Relaxed structures from a DFT study of interstitial N at the C core of the basal 90° Shockley partial in SiC (P63mc)

They can include metastable forms and reference structures, such as a clean host or a free molecule. Learned potentials proposed many of the starting structures, and made any amorphous part.

The defect in the dipole's cell (C448NSi448, net moment 1 μB), relaxed in r2SCAN:
897
Lattice="19.5527 -20.1928 -1.5565 17.7566 20.1928 1.5522 0 0 12.3107" pbc="T T T"
Si 8.981 -2.376 -0.176
C 8.893 -5.505 -0.053
C 17.577 -17.965 -0.021
Si 19.366 -17.34 -0.019
C 19.452 -15.448 -0.019
Si 15.937 -14.796 -0.016
Si 21.24 -14.82 -0.022
C 15.969 -12.906 -0.015
C 21.282 -12.919 -0.021
Si 14.205 -12.277 -0.013
Si 19.51 -12.286 -0.017
Si 24.852 -12.307 -0.026
C 14.205 -10.405 -0.011
C 19.52 -10.395 -0.014
C 24.865 -10.396 -0.018
Si 12.43 -9.795 -0.011
Si 17.742 -9.765 -0.011
Si 23.084 -9.753 -0.016
Si 28.433 -9.76 -0.018
C 12.414 -7.923 -0.014
C 17.721 -7.873 -0.008
C 23.076 -7.843 -0.011
C 28.443 -7.831 -0.011
Si 8.886 -7.355 -0.028
Si 14.173 -7.285 -0.007
Si 19.49 -7.24 -0.009
Si 24.858 -7.197 -0.01
Si 30.235 -7.206 -0.019
C 14.133 -5.41 -0.003
C 19.437 -5.351 -0.006
C 24.83 -5.285 -0.004
C 30.262 -5.288 -0.023
Si 10.649 -4.888 -0.01
Si 5.421 -4.796 -0.008
Si 15.876 -4.749 -0.002
Si 21.201 -4.705 -0.008
Si 32.082 -4.69 -0.014
Si 26.619 -4.618 0.03
C 10.656 -3.059 -0.001
C 5.519 -2.881 0.013
C 15.775 -2.858 0.005
C 21.086 -2.81 -0.009
C 32.165 -2.784 -0.02
Si 13.988 -2.254 0.011
Si 3.801 -2.223 0.008
Si 19.266 -2.198 -0.002
Si 24.641 -2.115 0.012
Si 30.375 -2.108 -0.031
C 13.774 -0.368 0.033
C 4.034 -0.324 0.024
C 19.055 -0.313 0.001
C 36.013 -0.303 -0.012
C 26.564 -2.684 0.09
Si 11.964 0.22 0.087
Si 27.167 0.537 0.37
N 7.16 -0.091 0.849
Si 9.258 0.167 1.171
C 8.119 -3.032 1.406
Si 25.077 0.534 1.404
C 8.94 2.089 1.42
C 20.229 -17.978 1.521
Si 22.035 -17.358 1.522
C 22.117 -15.463 1.517
C 16.804 -15.433 1.521
Si 18.581 -14.807 1.518
Si 23.918 -14.848 1.509
C 13.325 -12.885 1.527
C 18.621 -12.911 1.521
C 23.952 -12.937 1.514
Si 16.855 -12.281 1.523
Si 22.177 -12.292 1.518
C 11.549 -10.414 1.529
C 16.86 -10.399 1.526
C 22.19 -10.392 1.523
C 27.539 -10.408 1.52
Si 9.773 -9.811 1.528
Si 15.084 -9.778 1.528
Si 20.408 -9.76 1.525
Si 25.761 -9.752 1.521
C 9.766 -7.947 1.518
C 15.064 -7.896 1.53
C 20.392 -7.861 1.529
C 25.763 -7.83 1.527
Si 11.533 -7.332 1.531
Si 16.824 -7.257 1.531
Si 22.167 -7.224 1.528
Si 27.549 -7.187 1.532
C 11.515 -5.475 1.535
C 6.267 -5.449 1.528
C 16.774 -5.372 1.536
C 22.119 -5.33 1.531
C 27.557 -5.267 1.545
Si 8.051 -4.883 1.477
Si 13.245 -4.789 1.535
Si 18.527 -4.726 1.534
Si 23.892 -4.675 1.533
Si 29.385 -4.656 1.531
C 2.901 -2.861 1.54
C 13.17 -2.901 1.547
C 18.412 -2.833 1.537
C 23.775 -2.781 1.536
C 29.455 -2.759 1.531
Si 11.396 -2.307 1.537
Si 16.609 -2.217 1.546
Si 21.938 -2.174 1.534
Si 33.118 -2.174 1.523
C 1.357 -0.314 1.54
C 21.691 -0.292 1.532
C 33.361 -0.281 1.496
Si 19.891 0.328 1.543
Si 35.161 0.337 1.517
Si 29.925 0.394 1.521
C 3.347 2.198 1.535
C 19.722 2.22 1.544
Si 10.733 2.737 1.52
Si 5.169 2.796 1.516
Si 16.147 2.818 1.549
Si 21.466 2.865 1.542
Si 31.855 2.893 1.54
C 5.245 4.698 1.524
C 10.679 4.651 1.53
C 16.063 4.71 1.544
C 21.393 4.749 1.547
C 31.919 4.778 1.54
Si 7.055 5.306 1.505
Si 12.462 5.309 1.54
Si 17.834 5.354 1.544
Si 28.424 5.456 1.547
C 7.076 7.229 1.524
C 12.44 7.223 1.541
C 17.796 7.25 1.544
C 23.117 7.282 1.55
C 28.424 7.32 1.543
Si 10.652 7.852 1.536
Si 16.01 7.868 1.544
Si 21.34 7.887 1.546
C 10.657 9.772 1.54
C 16.006 9.764 1.544
C 21.329 9.766 1.545
C 26.643 9.774 1.543
Si 14.229 10.401 1.543
Si 19.559 10.398 1.545
Si 24.867 10.383 1.544
C 14.253 12.309 1.545
C 19.576 12.291 1.545
C 24.867 12.252 1.541
Si 16.042 12.93 1.546
Si 21.353 12.904 1.545
C 16.099 14.825 1.547
C 21.4 14.793 1.547
Si 17.895 15.451 1.548
Si 16.259 17.995 1.548
Si 6.414 -2.424 1.597
Si 27.661 -2.093 1.606
C 11.114 -0.429 1.588
C 16.387 -0.332 1.563
Si 3.165 0.312 1.55
Si 14.559 0.28 1.588
C 14.375 2.174 1.554
C 30.081 2.287 1.556
C 24.908 2.386 1.552
Si 26.66 2.99 1.602
C 26.663 4.845 1.574
Si 23.144 5.403 1.553
Si 26.649 7.913 1.55
C 18.011 17.349 1.552
C 28.155 -0.24 1.736
C 7.015 -0.604 2.104
C 8.443 -0.611 2.711
C 8.891 -5.49 3.039
Si 8.881 -2.409 2.978
Si 24.682 -2.119 3.044
C 24.408 -0.237 3.001
C 30.819 -0.25 3.011
Si 32.562 0.36 3.047
C 6.068 2.122 3.043
Si 7.946 2.708 2.974
C 7.951 4.636 3.026
C 17.571 -17.964 3.057
Si 19.361 -17.338 3.057
C 19.449 -15.446 3.057
Si 15.947 -14.782 3.061
Si 21.237 -14.818 3.053
C 15.976 -12.898 3.063
C 21.279 -12.917 3.056
Si 14.207 -12.279 3.067
Si 19.509 -12.286 3.06
Si 24.854 -12.308 3.05
C 14.207 -10.407 3.068
C 19.519 -10.395 3.064
C 24.867 -10.396 3.059
Si 12.432 -9.8 3.068
Si 17.741 -9.766 3.066
Si 23.084 -9.753 3.062
Si 28.433 -9.759 3.061
C 12.42 -7.933 3.066
C 17.72 -7.875 3.07
C 23.077 -7.843 3.066
C 28.442 -7.83 3.071
Si 8.888 -7.348 3.056
Si 14.174 -7.287 3.068
Si 19.489 -7.241 3.069
Si 24.859 -7.197 3.066
Si 30.235 -7.206 3.073
C 14.135 -5.41 3.071
C 19.435 -5.352 3.072
C 24.832 -5.288 3.068
C 30.264 -5.289 3.082
Si 10.64 -4.854 3.065
Si 5.414 -4.834 3.084
Si 15.875 -4.747 3.075
Si 21.199 -4.707 3.071
Si 32.089 -4.697 3.072
Si 26.622 -4.62 3.074
C 5.5 -2.957 3.112
C 10.623 -2.977 3.081
C 15.771 -2.855 3.083
C 21.08 -2.815 3.072
C 32.184 -2.803 3.075
C 26.572 -2.688 3.077
Si 3.794 -2.253 3.084
Si 13.978 -2.251 3.092
Si 19.262 -2.199 3.076
Si 30.413 -2.112 3.067
C 4.003 -0.354 3.091
C 13.686 -0.371 3.145
C 19.043 -0.315 3.075
C 36.004 -0.301 3.066
Si 0.506 0.323 3.081
Si 17.242 0.31 3.089
Si 22.552 0.36 3.05
C 11.651 2.111 3.091
C 17.066 2.203 3.085
C 22.352 2.247 3.083
C 32.708 2.254 3.071
C 27.524 2.375 3.148
Si 13.443 2.774 3.093
Si 18.821 2.842 3.081
Si 24.068 2.929 3.102
Si 34.482 2.871 3.069
Si 29.274 2.997 3.091
C 13.371 4.676 3.082
C 18.738 4.73 3.082
C 24.028 4.8 3.102
C 29.298 4.849 3.081
Si 9.756 5.274 3.064
Si 15.152 5.332 3.083
Si 20.497 5.373 3.084
Si 25.78 5.443 3.108
Si 31.068 5.434 3.079
C 9.756 7.206 3.074
C 15.119 7.237 3.083
C 20.461 7.262 3.084
C 25.768 7.309 3.093
Si 7.977 7.863 3.066
Si 13.33 7.858 3.081
Si 18.681 7.878 3.083
Si 23.992 7.903 3.088
Si 29.309 7.916 3.083
C 13.331 9.766 3.082
C 18.672 9.766 3.083
C 23.983 9.77 3.083
Si 11.553 10.418 3.079
Si 16.898 10.399 3.083
Si 22.212 10.391 3.083
C 11.569 12.343 3.083
C 16.921 12.298 3.084
C 22.22 12.274 3.083
Si 18.702 12.92 3.085
Si 23.995 12.869 3.08
Si 13.367 12.951 3.082
C 18.759 14.811 3.086
C 13.414 14.851 3.083
Si 20.545 15.432 3.086
Si 15.224 15.467 3.085
C 15.331 17.366 3.084
Si 18.918 17.983 3.091
Si 5.784 0.246 3.239
Si 11.789 0.206 3.179
Si 27.873 0.563 3.442
Si 8.396 0.198 4.401
C 8.073 -3.031 4.538
Si 29.968 0.539 4.469
C 8.798 2.077 4.52
C 20.224 -17.976 4.592
Si 22.029 -17.353 4.592
C 22.114 -15.459 4.588
C 16.801 -15.435 4.599
Si 18.579 -14.808 4.598
Si 23.914 -14.84 4.58
C 13.322 -12.892 4.606
C 18.621 -12.912 4.599
C 23.95 -12.931 4.586
Si 16.855 -12.281 4.603
Si 22.175 -12.29 4.594
C 11.551 -10.415 4.607
C 16.859 -10.398 4.606
C 22.19 -10.391 4.6
C 27.538 -10.407 4.596
Si 9.774 -9.815 4.604
Si 15.084 -9.777 4.607
Si 20.408 -9.758 4.603
Si 25.761 -9.75 4.598
C 9.769 -7.953 4.594
C 15.063 -7.894 4.609
C 20.393 -7.858 4.607
C 25.761 -7.827 4.605
Si 11.534 -7.334 4.6
Si 16.824 -7.257 4.609
Si 22.17 -7.221 4.606
Si 27.545 -7.177 4.611
C 6.263 -5.473 4.612
C 11.518 -5.474 4.599
C 16.773 -5.372 4.613
C 22.126 -5.324 4.608
C 27.535 -5.243 4.624
Si 8.031 -4.885 4.581
Si 13.255 -4.804 4.614
Si 18.526 -4.726 4.612
Si 23.903 -4.668 4.606
Si 29.34 -4.605 4.607
C 2.894 -2.865 4.62
C 13.195 -2.924 4.628
C 18.412 -2.834 4.615
C 23.809 -2.765 4.599
C 29.338 -2.631 4.603
Si 11.431 -2.377 4.649
Si 6.396 -2.308 4.643
Si 16.611 -2.218 4.621
Si 21.949 -2.172 4.604
Si 33.128 -2.175 4.604
C 1.365 -0.316 4.626
C 16.402 -0.333 4.627
C 21.691 -0.293 4.581
C 33.36 -0.283 4.6
Si 14.588 0.283 4.643
Si 19.889 0.328 4.604
Si 35.157 0.338 4.607
Si 25.117 0.386 4.6
C 3.365 2.189 4.617
C 14.393 2.177 4.626
C 19.717 2.22 4.619
C 24.955 2.284 4.633
C 30.138 2.389 4.619
Si 10.684 2.681 4.606
Si 5.198 2.787 4.612
Si 16.156 2.822 4.623
Si 21.459 2.865 4.619
Si 31.889 2.935 4.613
C 10.653 4.618 4.612
C 5.253 4.689 4.601
C 16.068 4.712 4.621
C 21.39 4.75 4.622
C 26.66 4.832 4.649
C 31.938 4.807 4.615
Si 7.063 5.295 4.583
Si 12.45 5.293 4.617
Si 17.837 5.355 4.621
Si 23.138 5.415 4.628
Si 28.424 5.445 4.631
C 7.078 7.223 4.601
C 12.434 7.214 4.618
C 17.797 7.251 4.622
C 23.113 7.29 4.626
C 28.425 7.313 4.624
Si 10.651 7.853 4.613
Si 16.012 7.869 4.62
Si 21.338 7.89 4.623
Si 26.65 7.911 4.629
C 10.657 9.773 4.617
C 16.007 9.765 4.621
C 21.327 9.767 4.622
C 26.644 9.771 4.62
Si 14.229 10.403 4.62
Si 19.556 10.396 4.622
Si 24.869 10.382 4.621
C 14.252 12.311 4.621
C 19.572 12.286 4.623
C 24.87 12.252 4.618
Si 16.042 12.93 4.622
Si 21.347 12.895 4.623
C 16.098 14.825 4.623
C 21.391 14.778 4.625
Si 17.894 15.452 4.625
C 18.008 17.351 4.627
Si 16.255 17.995 4.624
Si 27.379 -2.064 4.672
C 6.617 -0.408 4.747
Si 3.184 0.298 4.653
Si 26.666 2.971 4.675
C 26.892 -0.233 4.798
C 11.026 -0.549 4.862
C 9.506 -0.567 5.605
Si 8.987 -2.398 6.012
C 17.574 -17.965 6.132
Si 19.362 -17.339 6.132
C 19.45 -15.447 6.134
Si 15.937 -14.796 6.139
Si 21.237 -14.817 6.129
C 15.969 -12.906 6.141
C 21.28 -12.916 6.133
Si 14.205 -12.278 6.143
Si 19.509 -12.285 6.137
Si 24.851 -12.301 6.126
C 14.205 -10.405 6.145
C 19.519 -10.394 6.141
C 24.865 -10.392 6.135
Si 12.43 -9.796 6.147
Si 17.741 -9.765 6.144
Si 23.083 -9.751 6.139
Si 28.433 -9.759 6.137
C 12.415 -7.925 6.146
C 17.721 -7.873 6.147
C 23.076 -7.842 6.144
C 28.443 -7.83 6.144
Si 8.888 -7.364 6.132
Si 14.174 -7.287 6.15
Si 19.489 -7.239 6.146
Si 24.858 -7.196 6.145
Si 30.235 -7.205 6.136
C 8.897 -5.518 6.112
C 19.437 -5.35 6.149
C 30.262 -5.288 6.133
Si 5.411 -4.82 6.146
Si 21.201 -4.705 6.147
Si 32.082 -4.69 6.141
C 21.086 -2.81 6.145
C 32.164 -2.784 6.135
Si 30.375 -2.108 6.124
C 24.232 -0.261 6.104
C 36.009 -0.303 6.138
C 30.641 -0.217 6.076
Si 22.487 0.35 6.131
Si 32.494 0.37 6.119
C 11.689 2.117 6.149
C 32.695 2.255 6.15
Si 7.954 2.727 6.096
Si 34.477 2.868 6.15
C 7.955 4.649 6.124
Si 9.758 5.283 6.145
Si 7.977 7.865 6.143
C 14.135 -5.411 6.156
C 24.83 -5.284 6.151
Si 10.653 -4.899 6.151
Si 15.878 -4.75 6.155
Si 26.619 -4.617 6.185
C 10.665 -3.069 6.168
C 5.49 -2.935 6.151
C 15.78 -2.859 6.163
C 26.564 -2.684 6.246
Si 13.997 -2.257 6.17
Si 3.792 -2.239 6.165
Si 19.266 -2.198 6.152
Si 24.641 -2.115 6.167
C 13.79 -0.369 6.192
C 4.051 -0.344 6.214
C 19.054 -0.313 6.155
Si 11.997 0.223 6.24
Si 0.494 0.325 6.151
Si 17.238 0.31 6.169
C 6.093 2.148 6.168
C 17.065 2.203 6.165
C 22.343 2.246 6.153
C 27.512 2.353 6.227
Si 13.464 2.791 6.158
Si 18.821 2.84 6.161
Si 24.062 2.933 6.155
Si 29.266 2.945 6.174
C 13.38 4.686 6.158
C 18.738 4.728 6.161
C 24.025 4.802 6.16
C 29.291 4.817 6.167
Si 15.157 5.337 6.158
Si 20.498 5.372 6.162
Si 25.78 5.441 6.182
Si 31.061 5.423 6.157
C 9.757 7.212 6.151
C 15.122 7.239 6.159
C 20.461 7.261 6.162
C 25.768 7.307 6.169
Si 13.333 7.858 6.156
Si 18.681 7.877 6.161
Si 23.992 7.901 6.166
Si 29.31 7.916 6.161
C 13.333 9.765 6.157
C 18.671 9.765 6.161
C 23.983 9.768 6.161
Si 11.555 10.414 6.157
Si 16.898 10.398 6.161
Si 22.211 10.387 6.162
C 11.575 12.332 6.161
C 16.919 12.298 6.161
C 22.218 12.267 6.161
Si 13.37 12.948 6.162
Si 18.7 12.918 6.162
Si 23.994 12.856 6.162
C 13.419 14.847 6.165
C 18.755 14.809 6.163
Si 20.541 15.429 6.166
Si 15.226 15.465 6.163
C 15.336 17.364 6.164
Si 18.915 17.98 6.169
Si 5.933 0.249 6.291
Si 27.167 0.536 6.526
Si 9.432 0.201 7.387
C 8.073 -3.04 7.541
Si 8.033 -4.886 7.628
C 33.358 -0.282 7.65
Si 25.076 0.534 7.56
C 8.969 2.097 7.574
C 20.221 -17.977 7.673
Si 22.023 -17.351 7.666
C 22.112 -15.456 7.668
C 16.804 -15.433 7.676
Si 18.581 -14.807 7.674
Si 23.909 -14.828 7.654
C 13.325 -12.885 7.682
C 18.622 -12.911 7.676
C 23.948 -12.923 7.664
Si 16.855 -12.282 7.679
Si 22.174 -12.287 7.672
C 11.549 -10.416 7.686
C 16.86 -10.399 7.682
C 22.188 -10.389 7.678
C 27.539 -10.405 7.675
Si 9.773 -9.813 7.686
Si 15.085 -9.779 7.684
Si 20.406 -9.758 7.681
Si 25.76 -9.751 7.676
C 9.767 -7.949 7.678
C 15.065 -7.897 7.686
C 20.391 -7.86 7.685
C 25.762 -7.829 7.682
Si 11.533 -7.332 7.691
Si 16.825 -7.257 7.687
Si 22.167 -7.223 7.684
Si 27.549 -7.186 7.688
C 6.258 -5.462 7.681
C 11.515 -5.472 7.698
C 16.776 -5.373 7.692
C 22.119 -5.329 7.687
C 27.558 -5.267 7.7
Si 13.247 -4.791 7.694
Si 18.528 -4.726 7.69
Si 23.892 -4.675 7.688
Si 29.385 -4.656 7.686
C 2.885 -2.871 7.692
C 13.176 -2.901 7.708
C 18.416 -2.833 7.693
C 23.775 -2.781 7.691
C 29.455 -2.759 7.686
Si 6.377 -2.36 7.685
Si 11.407 -2.314 7.699
Si 16.614 -2.217 7.703
Si 21.938 -2.174 7.689
Si 33.117 -2.174 7.678
C 1.331 -0.315 7.689
C 16.395 -0.332 7.718
C 21.691 -0.293 7.687
Si 3.131 0.309 7.696
Si 14.574 0.283 7.746
Si 19.891 0.328 7.698
Si 35.157 0.336 7.669
Si 29.925 0.393 7.677
C 3.341 2.202 7.684
C 14.381 2.177 7.711
C 19.722 2.22 7.699
C 30.081 2.287 7.711
C 24.908 2.386 7.707
Si 5.169 2.817 7.67
Si 10.753 2.757 7.677
Si 16.151 2.82 7.705
Si 21.466 2.864 7.697
Si 31.855 2.892 7.695
C 5.24 4.713 7.673
C 10.686 4.661 7.687
C 16.065 4.712 7.7
C 21.393 4.749 7.702
C 26.663 4.845 7.729
C 31.919 4.778 7.695
Si 7.052 5.316 7.657
Si 12.468 5.315 7.696
Si 17.835 5.354 7.7
Si 23.144 5.403 7.708
Si 28.424 5.455 7.703
C 7.074 7.236 7.678
C 12.442 7.227 7.696
C 17.796 7.25 7.7
C 23.117 7.282 7.705
C 28.425 7.319 7.699
Si 10.653 7.854 7.692
Si 16.011 7.869 7.699
Si 21.34 7.886 7.702
Si 26.65 7.912 7.706
C 10.657 9.773 7.695
C 16.006 9.764 7.699
C 21.328 9.764 7.701
C 26.644 9.772 7.699
Si 14.229 10.401 7.698
Si 19.557 10.395 7.7
Si 24.868 10.378 7.701
C 24.868 12.244 7.699
C 14.252 12.308 7.701
C 19.572 12.286 7.701
Si 16.041 12.929 7.701
Si 21.348 12.896 7.7
C 16.097 14.824 7.702
C 21.39 14.778 7.701
Si 17.892 15.449 7.703
C 18.005 17.346 7.705
Si 16.256 17.994 7.701
Si 27.661 -2.093 7.761
C 11.178 -0.424 7.773
Si 26.66 2.99 7.757
C 6.759 -0.522 7.868
C 28.155 -0.24 7.891
C 8.279 -0.53 8.615
Si 8.812 -2.357 9.076
Si 7.934 2.726 9.118
C 17.571 -17.964 9.214
Si 19.361 -17.339 9.213
C 19.449 -15.446 9.213
Si 15.947 -14.783 9.217
Si 21.237 -14.817 9.209
C 15.976 -12.899 9.219
C 21.281 -12.916 9.212
Si 14.207 -12.279 9.223
Si 19.509 -12.286 9.216
Si 24.852 -12.305 9.206
C 14.207 -10.408 9.224
C 19.519 -10.394 9.22
C 24.866 -10.395 9.214
Si 12.433 -9.799 9.224
Si 17.741 -9.767 9.222
Si 23.083 -9.753 9.217
Si 28.432 -9.759 9.217
C 12.421 -7.932 9.223
C 17.721 -7.875 9.225
C 23.076 -7.843 9.222
C 28.442 -7.83 9.227
Si 8.885 -7.343 9.212
Si 14.176 -7.287 9.224
Si 19.489 -7.241 9.225
Si 24.859 -7.197 9.222
Si 30.235 -7.206 9.229
C 8.881 -5.483 9.191
C 14.137 -5.411 9.227
C 19.436 -5.352 9.228
C 24.832 -5.288 9.224
C 30.264 -5.289 9.238
Si 5.41 -4.816 9.225
Si 10.622 -4.835 9.216
Si 15.877 -4.748 9.231
Si 21.2 -4.707 9.226
Si 32.089 -4.697 9.228
Si 26.622 -4.62 9.23
C 5.491 -2.939 9.231
C 10.577 -2.942 9.224
C 15.776 -2.855 9.239
C 21.081 -2.815 9.227
C 32.184 -2.803 9.231
C 26.572 -2.688 9.233
Si 3.783 -2.243 9.225
Si 19.264 -2.199 9.233
Si 24.682 -2.119 9.2
Si 30.413 -2.112 9.223
C 3.951 -0.342 9.227
C 19.045 -0.315 9.232
C 35.994 -0.302 9.221
C 24.408 -0.237 9.157
C 30.819 -0.25 9.167
Si 0.491 0.324 9.231
Si 5.741 0.258 9.2
Si 17.246 0.31 9.247
Si 22.551 0.36 9.206
Si 32.562 0.36 9.203
C 11.662 2.118 9.249
C 6.05 2.151 9.183
C 17.068 2.204 9.242
C 22.351 2.246 9.238
C 32.708 2.254 9.227
Si 18.822 2.843 9.237
Si 34.482 2.87 9.224
Si 29.275 2.997 9.246
C 7.948 4.649 9.175
C 13.375 4.681 9.238
C 18.738 4.73 9.238
C 29.298 4.849 9.237
Si 9.756 5.28 9.219
Si 15.154 5.334 9.24
Si 20.498 5.373 9.24
Si 31.068 5.434 9.235
C 9.756 7.21 9.229
C 15.12 7.238 9.238
C 20.461 7.262 9.24
C 25.768 7.309 9.249
Si 7.977 7.867 9.221
Si 13.331 7.859 9.237
Si 18.681 7.877 9.239
Si 23.992 7.902 9.244
Si 29.309 7.915 9.239
C 13.331 9.767 9.238
C 18.672 9.765 9.239
C 23.983 9.768 9.24
Si 11.553 10.419 9.235
Si 16.898 10.398 9.238
Si 22.211 10.389 9.239
C 11.569 12.344 9.239
C 16.919 12.297 9.239
C 22.217 12.269 9.239
Si 18.7 12.917 9.24
Si 23.992 12.864 9.236
Si 13.367 12.95 9.238
C 18.754 14.808 9.241
C 13.413 14.851 9.239
Si 20.539 15.427 9.241
Si 15.223 15.467 9.24
C 15.33 17.365 9.239
Si 18.909 17.98 9.243
Si 13.986 -2.249 9.251
C 13.711 -0.368 9.305
C 27.524 2.375 9.303
Si 13.451 2.781 9.251
Si 24.068 2.929 9.257
C 24.028 4.8 9.257
Si 25.78 5.443 9.263
Si 11.836 0.215 9.361
Si 27.874 0.563 9.597
Si 8.326 0.211 10.425
Si 29.969 0.538 10.625
Si 22.03 -17.353 10.747
C 22.116 -15.46 10.746
Si 23.915 -14.841 10.739
C 23.951 -12.932 10.746
C 9.768 -7.949 10.748
C 11.511 -5.463 10.747
Si 8.022 -4.862 10.724
C 8.051 -2.998 10.667
C 6.547 -0.389 10.684
C 21.692 -0.293 10.737
C 8.778 2.081 10.652
Si 5.17 2.835 10.724
C 5.242 4.721 10.741
Si 7.059 5.304 10.734
C 20.226 -17.976 10.751
C 16.802 -15.435 10.756
Si 18.581 -14.808 10.754
C 13.321 -12.892 10.761
C 18.622 -12.912 10.755
Si 16.855 -12.281 10.759
Si 22.176 -12.291 10.751
C 11.549 -10.415 10.762
C 16.86 -10.399 10.761
C 22.19 -10.391 10.756
C 27.538 -10.408 10.752
Si 9.774 -9.812 10.759
Si 15.084 -9.777 10.762
Si 20.408 -9.759 10.758
Si 25.76 -9.751 10.755
C 15.064 -7.894 10.764
C 20.393 -7.859 10.762
C 25.761 -7.828 10.761
Si 11.531 -7.326 10.752
Si 16.825 -7.257 10.765
Si 22.17 -7.221 10.761
Si 27.545 -7.178 10.766
C 6.257 -5.453 10.763
C 16.774 -5.372 10.769
C 22.126 -5.324 10.764
C 27.535 -5.243 10.779
Si 13.252 -4.801 10.766
Si 18.527 -4.726 10.768
Si 23.903 -4.668 10.762
Si 29.34 -4.605 10.763
C 2.901 -2.858 10.776
C 13.187 -2.923 10.775
C 18.413 -2.834 10.772
C 23.809 -2.765 10.754
C 29.338 -2.631 10.758
Si 11.421 -2.366 10.79
Si 6.373 -2.277 10.752
Si 16.613 -2.217 10.778
Si 21.949 -2.172 10.76
Si 33.129 -2.175 10.761
Si 27.379 -2.064 10.828
C 1.347 -0.313 10.777
C 16.406 -0.332 10.786
C 33.36 -0.283 10.758
Si 3.15 0.312 10.777
Si 14.594 0.284 10.807
Si 19.89 0.328 10.76
Si 35.157 0.337 10.766
Si 25.116 0.386 10.755
C 3.348 2.203 10.759
C 14.394 2.179 10.785
C 19.717 2.22 10.775
C 24.955 2.284 10.788
C 30.139 2.389 10.775
Si 10.675 2.679 10.758
Si 16.157 2.823 10.781
Si 21.459 2.865 10.774
Si 31.889 2.935 10.769
Si 26.666 2.971 10.831
C 10.649 4.618 10.765
C 16.069 4.713 10.777
C 21.391 4.751 10.778
C 26.66 4.832 10.805
C 31.939 4.807 10.771
Si 12.448 5.293 10.773
Si 17.837 5.356 10.778
Si 23.138 5.415 10.784
Si 28.424 5.445 10.786
C 7.078 7.229 10.755
C 12.433 7.214 10.773
C 17.798 7.251 10.778
C 23.113 7.29 10.782
C 28.424 7.313 10.78
Si 10.65 7.854 10.769
Si 16.012 7.869 10.777
Si 21.338 7.89 10.78
Si 26.65 7.911 10.784
C 10.657 9.773 10.772
C 16.007 9.765 10.777
C 21.327 9.767 10.779
C 26.643 9.771 10.777
Si 14.229 10.403 10.776
Si 19.556 10.396 10.778
Si 24.868 10.384 10.778
C 14.252 12.311 10.777
C 19.572 12.287 10.778
C 24.868 12.255 10.776
Si 16.041 12.93 10.778
Si 21.347 12.898 10.778
C 16.097 14.825 10.779
C 21.389 14.78 10.779
Si 17.894 15.451 10.78
C 18.006 17.35 10.784
Si 16.253 17.995 10.78
C 11.028 -0.54 10.985
C 26.892 -0.233 10.953
C 9.498 -0.556 11.628
C 30.642 -0.217 12.232
Si 5.829 0.352 12.153
Si 7.933 2.725 12.235
C 24.232 -0.261 12.26
Si 0.5 0.325 12.313
Si 17.239 0.31 12.327
Si 22.487 0.35 12.286
Si 32.495 0.37 12.276
C 11.676 2.116 12.303
C 6.044 2.21 12.261
C 17.065 2.203 12.322
C 22.343 2.246 12.309
C 32.696 2.255 12.306
Si 13.454 2.788 12.313
Si 18.821 2.84 12.317
Si 24.062 2.933 12.311
Si 29.266 2.945 12.329
Si 34.478 2.868 12.307
C 7.95 4.648 12.273
C 13.376 4.684 12.312
C 18.738 4.728 12.317
C 24.025 4.802 12.316
C 29.291 4.818 12.323
Si 9.755 5.28 12.299
Si 15.155 5.335 12.314
Si 20.498 5.372 12.318
Si 25.78 5.441 12.337
Si 31.061 5.423 12.312
C 9.756 7.21 12.306
C 15.121 7.238 12.314
C 20.461 7.262 12.318
C 25.767 7.308 12.325
Si 7.977 7.864 12.299
Si 13.331 7.857 12.312
Si 18.681 7.878 12.317
Si 23.992 7.902 12.321
Si 29.309 7.917 12.316
C 13.333 9.764 12.313
C 18.672 9.766 12.317
C 23.983 9.77 12.317
Si 11.555 10.414 12.313
Si 16.898 10.399 12.316
Si 22.211 10.391 12.317
C 11.575 12.332 12.316
C 16.92 12.299 12.317
C 22.218 12.273 12.317
Si 13.37 12.948 12.318
Si 18.702 12.92 12.317
Si 23.992 12.87 12.316
C 13.419 14.848 12.321
C 18.758 14.812 12.319
Si 20.544 15.435 12.319
Si 15.227 15.466 12.319
C 15.337 17.364 12.321
Si 18.916 17.982 12.325
C 27.512 2.353 12.382
